the reaction CuH* + H* → Cu* + H2* on Al/Cu-terminated η2-CuAl(001) (axes b < c < a) was studied in RPBE//rev-vdW-DF2 (remark: the saddle is only one stage's, and another may be higher; a lower minimum lies just before the saddle; DFT didn't follow the whole path), where its Ea relative to separately adsorbed reactants equals 0.89 eV.
Within RPBE//rev-vdW-DF2, the reaction Ir(hfac)(CO)2* + O* → Ir(hfac)(CO)* + CO2* on Ir(211) (hfac: hexafluoroacetylacetonate) (remark: only an estimate, as no saddle converged) is found to have an Ea relative to separately adsorbed reactants of 1.91 eV.
Within rev-vdW-DF2, the reaction Al(N(CH3)2)2* + ZrCpCl3* → Al(N(CH3)2)2Cl* + ZrCpCl2* on Al-terminated D023-ZrAl3(110) (remark: this method missed its lab check) is found to have an Ea relative to separately adsorbed reactants of 0.34 eV.
Within optB88-vdW//rev-vdW-DF2, the reaction Al(C2H5)2* + RuCl4* → Al(C2H5)2Cl* + RuCl3* on Al/Ru-terminated RuAl(110) (remark: the same calculation in rev-vdW-DF2 missed its lab check) is found to have an Ea relative to separately adsorbed reactants of 0.55 eV.